Computed values

GdAlO3 perovskite, sp. gr. Pnma, zero external stress by r2SCAN+rVV10 (remark: not checked against measurements) → mean Gd–X distance (X = bonded atom) 2.412 angstrom, smallest nearest-neighbor distance around Gd 2.281 angstrom, effective number of nearest neighbors around Gd 7.8, greatest distance of any Gd atom from its ideal site 0.23 angstrom, mean Al–X distance (X = bonded atom) 1.898 angstrom, smallest nearest-neighbor distance around Al 1.894 angstrom